Simulation summary

| Compound | Space group | System | Theory | Remark | Isotropic ²⁷Al HFCC [MHz] | b(²⁷Al) = (A∥ − A_iso)/2 [MHz] |
|---|---|---|---|---|---|---|
| α-aluminum(III) oxide | - | Ge substitutional on Al next to an Y substitutional on Al, charge 0, spin 1/2, about C3 symmetry, nucleus: Al with 6 O at 1.83 to 2.00 Å, 3.6 Å from the atom with the most spin, mean of 3 alike | r2SCAN on HSE06 geometries | this charge is never the stable one; the isotropic part lacks core polarization | 8.03 | 0.70 |
| wurtzite AlN | P63mc | Ti on Al's site next to Y on Al's site, charge -1, spin 1, about Cs symmetry, nucleus: Al with 4 N at 1.85 to 1.92 Å, 2.87 Å from the atom with the most spin, mean of 2 alike | HSE | the isotropic part lacks core polarization | 5.51 | 0.43 |